Simulation summary

Formula	Space group	Method	Formation energy [eV per atom]
Bi2NiHfO6	R3, #146	r2SCAN+U+rVV10	-2.0